Simulation summary

Crystal & Case & Functional & Remark & Attacked-Ge Bader charge [e] & Leaving Se Bader charge [e] & Bader charge on the O atom of the molecule [e] & net atomic charge of the transferred H from Bader analysis [e] \\
\hline
GeSe (amorphous) & reaction Ge-Se + CH3OH → Ge-OCH3 + H-Se of one molecule with one Ge-Se bond, at one 2.4 Å bond picked as typical, with the attacked Ge bonded to 2 Se and 2 Ge, and the leaving Se to 2 Ge at an angle of 96° to the bond, at the transition state & r2SCAN+rVV10 & a learned potential made the glass & 0.82 & -0.38 & -1.18 & 0.22 \\